Computed values

When CdCo2F6 (P-31m) is calculated with PBEsol+U, the max. atomic spin moment ms is 2.831 μB.

We ran r²SCAN on aluminum on the nickel site (Al_Ni) in YNi3Cu2 (P6/mmm) (1/18 substitution) and found that its density of states N(E) averaged over approximately EF ± 0.4 eV is 0.691 states/eV per atom.

When the (110) surface of V3CoNi2 (P4/mmm) (7.1 Å film) is calculated with r²SCAN, the density of states N(E) averaged over approximately EF ± 0.2 eV is 1.300 states/eV per atom.

We ran SOGGA on Ta3MoS6Se2 (Imm2) and found that its density of states N(E) averaged over approximately EF ± 0.4 eV is 0.537 states/eV per atom.

When the (110) surface of HfRhNiSn (F-43m) (6.7 Å film) is calculated with HSE06 (remark: doubtful: it includes the strain energy of another functional's geometry), the surface formation energy is 1.5 J/m^2.

When the (110) facet of La5Ag3 (P4/mmm) (8.0 Å thick layer) is calculated with PBEsol, the surface formation energy is 0.8 J/m^2.

We ran r²SCAN on In17BiAs18 (R3m) and found that its a-axis length is 13.01 Å and its cell length c is 21.36 Å.

When a neutral calcium-on-magnesium antisite defect (Ca_Mg) in CaMgSn6 (P4/mmm) (periodic cell with 32 atoms) is calculated with LDA, the density of states N(E) averaged over approximately EF ± 0.4 eV is 0.447 states/eV per atom.

When D022 TaAl3 is calculated with r²SCAN, the density of states N(E) averaged over approximately EF ± 0.4 eV is 0.156 states/eV per atom.

When CaNi2O5 (Cmcm) is calculated with r²SCAN (remark: not the ground state), the a-axis length is 3.769 Å, the b-axis length is 11.91 Å and the cell length c is 10.45 Å.

We ran r²SCAN on a neutral He interstitial in PdIn (P6/mmm) (36-atom cell, In-rich) and found that its energy of formation is 0.6 eV.

When a neutral Bi-on-Sc antisite (site 2 of 3) in Sc5BiTe4 (Immm) (30-atom cell) is calculated with r2SCAN+SOC, the density of states N(E) averaged over approximately EF ± 0.4 eV is 0.675 states/eV per atom.